Computed values

Fe7Cr6 (R-3m), +2% (0001) biaxial strain by DFT-PBEsol (remark: doubtful) -> mean atomic volume 11.1 A^3/atom